Simulation summary

- ordered In0.25Al0.75Sb (space group No. 8), (010) surface plane, 4.4 Å thin film: DFT-PBEsol E_vac − E_CBM 3.78 eV
- Y3In3Ga2N8 (yttrium indium gallium nitride) (space group No. 6), neutral Ga vacancy (site 2 of 2), calculated in a cell of 32 atoms: DFT-PBEsol theoretical energy separation between the highest filled and lowest empty states 0.000 eV
- WMoS3Se (space group No. 8), neutral Mo interstitial, calculated in a cell of 36 atoms: DSH theoretical energy separation between the highest filled and lowest empty states 0.520 eV
- MgZn4S3Te2 (space group No. 160), B on the Zn site (site 4 of 4), 25% B doping: N12 theoretical energy separation between the highest filled and lowest empty states 0.000 eV